Calculated properties

Within PBE, FeSnF5 (P2_1) is found to have a crystal density of 3.62 g/cc, an energy relative to competing phases of 1 meV per atom and a cohesive energy of 4.21 eV/atom. When Rb2O (Fm-3m) is measured, the cohesive energy is 2.58 eV per atom (heats of formation). When Rb2O (cubic, Fm-3m) is measured, the density is 4 g/cm³ (298 K). Rb2O (Pnma) was studied in r²SCAN, where its crystal density equals 4.35 g/cc, its energy relative to competing phases equals 18 meV per atom and its cohesive energy equals 2.49 eV/atom. GaAlO3 (R32) was studied in r²SCAN, where its crystal density equals 5.30 g/cc and its cohesive energy equals 5.67 eV/atom. KYZrS4 (Pmma) was studied in r2SCAN+rVV10, where its crystal density equals 2.98 g/cc, its energy relative to competing phases equals 3 meV per atom and its cohesive energy equals 5.39 eV/atom. SbO2H5Cl6 (C2/c) was studied in r2SCAN+D4, where its crystal density equals 2.53 g/cc and its energy relative to competing phases equals -10 meV per atom. AgScP2S6 (P-31c) was studied in r2SCAN+rVV10, where its crystal density equals 3.18 g/cc, its energy relative to competing phases equals -39 meV per atom and its cohesive energy equals 4.08 eV/atom. Measurements on FeCl2 (R-3m) find a cohesive energy of 3.47 eV per atom (heats of formation). Measurements on FeCl2 (lawrencite, R-3m) find a density of 3.16 g/cm³ (specific gravity). FeCl2 (R-3) was studied in PBE, where its crystal density equals 3.04 g/cc, its energy relative to competing phases equals 166 meV per atom and its cohesive energy equals 3.18 eV/atom. LiV2CrH6 (C2/m) (no spin) was studied in r²SCAN, where its crystal density equals 4.10 g/cc, its cohesive energy equals 2.94 eV/atom and its total DOS at the Fermi energy equals 0.507 per eV per atom. Within r²SCAN, Sr2FeTiO6 (R-3m) is found to have a crystal density of 5.33 g/cc, an energy relative to competing phases of 29 meV per atom and a cohesive energy of 5.84 eV/atom. Within r²SCAN, BaB2C6 (P6/mmm) is found to have a crystal density of 3.16 g/cc, a cohesive energy of 6.93 eV/atom and a total DOS at the Fermi energy of 0.038 per eV per atom. PbNiO3 (Pnma) was studied in r2SCAN+U, where its crystal density equals 9.22 g/cc and its energy relative to competing phases equals 16 meV per atom. Within r²SCAN, Mg3NiS4 (R-3m) is found to have a crystal density of 3.22 g/cc, an energy relative to competing phases of 42 meV per atom and a cohesive energy of 4.03 eV/atom. Within r²SCAN, CsTlCl3 (Fm-3m) is found to have a crystal density of 4.23 g/cc, an energy relative to competing phases of 4 meV per atom and a cohesive energy of 2.90 eV/atom. Ba2BiH (I4/mmm) was studied in r2SCAN+rVV10, where its crystal density equals 5.98 g/cc, its energy relative to competing phases equals 308 meV per atom, its cohesive energy equals 3.08 eV/atom and its total DOS at the Fermi energy equals 0.53 per eV per atom. VBN2 (R3m) was studied in r²SCAN, where its crystal density equals 5.05 g/cc, its energy relative to competing phases equals 432 meV per atom and its cohesive energy equals 6.05 eV/atom. As measured, CrAs (B31 (MnP type), Pnma) has a density of 6.81 g/cm³. CrAs (P6_3/mmc) was studied in PBE, where its crystal density equals 6.47 g/cc, its energy relative to competing phases equals 18 meV per atom, its cohesive energy equals 3.73 eV/atom and its total DOS at the Fermi energy equals 0.39 per eV per atom. Within r2SCAN+D4, Li2TeI4 (Cmcm) is found to have a crystal density of 4.08 g/cc and an energy relative to competing phases of 129 meV per atom. W2CCl2 (R-3m) was studied in r2SCAN+rVV10, where its crystal density equals 9.00 g/cc, its energy relative to competing phases equals 310 meV per atom and its cohesive energy equals 5.77 eV/atom. Within r2SCAN+D4, Ag5BiSe4 (Cmc2_1) is found to have a crystal density of 7.63 g/cc and an energy relative to competing phases of 32 meV per atom. Within r²SCAN, Sr3La2Al2O9 (I4/mmm) is found to have a crystal density of 5.72 g/cc, an energy relative to competing phases of -2 meV per atom and a cohesive energy of 6.26 eV/atom. MoKrI3 (P-31m) was studied in r2SCAN+rVV10, where its crystal density equals 4.38 g/cc, its energy relative to competing phases equals 37 meV per atom and its cohesive energy equals 2.36 eV/atom. Ca4PbO5 (P2_1/m) was studied in r2SCAN+rVV10, where its crystal density equals 5.08 g/cc, its energy relative to competing phases equals 39 meV per atom and its cohesive energy equals 5.46 eV/atom. MgFeCrO4 (Imma) was studied in PBE, where its crystal density equals 4.44 g/cc, its energy relative to competing phases equals -12 meV per atom and its cohesive energy equals 5.26 eV/atom. Measurements on K2LiAlF6 (high-temperature form, P3m1) find a density of 2.998 g/cm³ (single crystal, X-ray density, X-ray diffraction). Within PBE, elpasolite K2LiAlF6 (Fm-3m) is found to have a crystal density of 2.95 g/cc, an energy relative to competing phases of -19 meV per atom and a cohesive energy of 4.57 eV/atom.